Calculations on an O vacancy with 2 N in place of 2 O beside it near the interface of amorphous Al2O3 on ZnO(11-20) (0.5 Å into the amorphous Al2O3 from interface 1) with r²SCAN (remark: one site in one model; one charge is only metastable; the glass itself may hold the carrier; a nearby site is lower; a lower state of another sort isn't counted; the same calculation in HSE06 missed its lab check) yield a defect transition level (+2/+1) above E_V of ZnO of -0.72 eV.